| formula | space group | case | lab value | functional | remark | result |
|---|---|---|---|---|---|---|
| Pb2ZrSnSe6 | Cm, #8 | sheared by +2.25% between the [100] and [010] axes | - | PBEsol | - | hole effective mass (harmonic mean over directions) 0.814 m_e; energy relative to the unstrained structure 0.525 meV atom⁻¹; shear stress τ 0.239 GPa |
| antifluorite Mg2Ge | - | at 1 GPa | Mg2Ge (CaF2 type, Fm-3m) at ambient pressure: hole mass 0.31 m_e (two degenerate upper valence bands, single value) | LDA | doubtful: the gap is so narrow that the bands may be inverted | hole effective mass (harmonic mean over directions) 0.171 m_e |
| ordered InSe0.5S0.5 | P-1, #2 | - | - | PBE+D3 | - | hole effective mass (harmonic mean over directions) 0.316 m_e |
| ordered In0.5Al0.5Sb | Cm, #8 | biaxially strained by +0.75% in the (010) plane | - | PBEsol | - | hole effective mass (harmonic mean over directions) 0.078 m_e; energy relative to the unstrained structure 1.036 meV atom⁻¹; mean in-plane stress (negative in compression) 0.701 GPa |
| Mg3PAs | Cmme, #67 | - | - | PBE | - | hole effective mass (harmonic mean over directions) 0.475 m_e |
| CdSnO2 | P4/nmm | - | - | rev-vdW-DF2 | - | hole effective mass (harmonic mean over directions) 0.759 m_e |
| InAl2Sb3 | P3m1, #156 | at 3 GPa | - | PBEsol+SOC | - | hole effective mass (harmonic mean over directions) 0.110 m_e |
| InAl5PAs5 | Cm, #8 | - | - | r2SCAN | doubtful | hole effective mass (harmonic mean over directions) 0.287 m_e |
| Sn2F3I | Cmcm, #63 | +0.5% [100] uniaxial strain | - | PBEsol | - | hole effective mass (harmonic mean over directions) 0.573 m_e; energy relative to the unstrained structure 0.085 meV atom⁻¹; uniaxial normal stress (compression negative) 0.321 GPa |
| Ge2ZrSiO6 | Pmm2, #25 | - | - | r2SCAN | - | hole effective mass (harmonic mean over directions) 0.625 m_e |
| AuH4BiO4 | P2/m, #10 | - | - | PBE+D3(BJ) | - | hole effective mass (harmonic mean over directions) 0.648 m_e |
| BiMn2VO7 | Cm, #8 | +2% biaxial (001) strain at constant perpendicular cell length | - | PBE | doubtful | hole effective mass (harmonic mean over directions) 1.488 m_e |
| SrCdF4 | P4/mmm, #123 | - | - | r2SCAN+D3(BJ) | - | hole effective mass (harmonic mean over directions) 2.035 m_e |
| double perovskite Ba2ZnWO6 | - | +2.4% [110] uniaxial strain | - | WC | - | hole effective mass (harmonic mean over directions) 1.520 m_e; energy relative to the unstrained structure 3.980 meV atom⁻¹; uniaxial normal stress (compression negative) 3.908 GPa |
| Sc2BiSbSe4Te2 | - | isolated sheet, biaxial in-plane strain ε = +1% | - | r2SCAN | - | hole effective mass (harmonic mean over directions) 0.420 m_e |
| wurtzite CdTe | - | biaxially strained by -2% in the (0001) plane | unstrained CdTe (F-43m): hole mass 0.72 m_e | PBEsol | - | hole effective mass (harmonic mean over directions) 0.167 m_e; energy relative to the unstrained structure 6.513 meV atom⁻¹; mean in-plane stress (negative in compression) -1.545 GPa |
| ZrSnS3Se | P3m1 | -0.75% biaxial strain in the (0001) plane | - | r2SCAN+D3(BJ) | - | hole effective mass (harmonic mean over directions) 0.334 m_e; energy relative to the unstrained structure 1.365 meV atom⁻¹; mean in-plane stress (negative in compression) -1.197 GPa |
| ordered Hf0.25Zr0.75O2 | Pmmm, #47 | in the HfTi3O8 lattice | - | LAK | - | hole effective mass (harmonic mean over directions) 1.814 m_e |
| CuInCl4 | C2/m, #12 | - | - | LDA | doubtful | hole effective mass (harmonic mean over directions) 2.376 m_e |
| BaSrZr2O6 | Amm2 | -1.2% uniaxial strain along [001] | - | LDA | - | hole effective mass (harmonic mean over directions) 1.229 m_e |
| SnSi2C3 | Cmc21, #36 | - | - | PBEsol | - | hole effective mass (harmonic mean over directions) 0.628 m_e; Voigt–Reuss–Hill shear modulus 144.7 GPa; polycrystalline Young's modulus (Hill) 346.6 GPa; Poisson's ratio (Hill) 0.198; estimated Vickers hardness (empirical correlation) 21.84 GPa |
| ordered Ga0.5Al0.5As0.5Sb0.5 | R3m, #160 | - | - | PBEsol | - | hole effective mass (harmonic mean over directions) 0.106 m_e |
| Tl3AsS3 | R3m, #160 | - | - | WC | - | hole effective mass (harmonic mean over directions) 0.351 m_e |
| defect chalcopyrite CdAl2S4 | I-4, #82 | - | - | PBEsol | doubtful | hole effective mass (harmonic mean over directions) 1.990 m_e |
| In2GaAl3P6 | P-4m2, #115 | biaxially strained by -1% in the (110) plane | - | PBE | - | hole effective mass (harmonic mean over directions) 0.271 m_e |
| MgZn2O3 | Cm, #8 | - | - | PBE | - | hole effective mass (harmonic mean over directions) 0.696 m_e |
| FeAs2 | Pnnm, #58 | - | - | PBE | doubtful: the gap is so narrow that the bands may be inverted | hole effective mass (harmonic mean over directions) 0.631 m_e |
| Ag2PbGeTe4 | Ama2, #40 | -2.4% biaxial (001) strain at constant perpendicular cell length | - | TPSS | - | hole effective mass (harmonic mean over directions) 0.221 m_e; energy relative to the unstrained structure 6.729 meV atom⁻¹; mean in-plane stress (negative in compression) -1.438 GPa |
| rhombohedral KNbO3 | R3m, #160 | uniaxial ε_[11-20] = +1%, ε⊥ = 0 | - | RPBE | doubtful | hole effective mass (harmonic mean over directions) 1.719 m_e |
| ordered Mg0.25Zn0.75Te | Pmm2, #25 | - | - | PBE+D3(BJ) | - | hole effective mass (harmonic mean over directions) 0.241 m_e |
| Cs2PbSnBr5Cl | Amm2, #38 | - | - | PBEsol | - | hole effective mass (harmonic mean over directions) 0.086 m_e |
| YTlOSe | Pmm2, #25 | - | - | PBEsol | doubtful | hole effective mass (harmonic mean over directions) 0.501 m_e |